First-principles data

- monoclinic LuYTa2O8 in C2: HSE06@PBE calculated band gap 6.0 eV
- HfZrS4 in I-4m2: HSE06@PBE calculated band gap 1.5 eV